DFT results

We ran r2SCAN+U on FeCs₃O₃ (P2₁/c, monoclinic) and found that its elastic constant (C44) is 15.4 GPa, its elastic constant (C55) is 10.4 GPa, its elastic constant (C66) is 10.3 GPa, its elastic constant (C15) is 5.7 GPa, its elastic constant (C25) is 0.0 GPa and its elastic constant (C35) is 7.3 GPa.
When C15b Ni₄MgPr is calculated with r2SCAN meta-GGA, the elastic constant (C11) is 181 GPa, the elastic constant (C12) is 94.3 GPa and the elastic constant (C44) is 59.5 GPa.